Calculated properties

1. rutile MgF2 in P42/mnm, interstitial Ar: r²SCAN (remark: this charge state isn't settled) shortest Ar–F bond length, q = +2 2.16 angstrom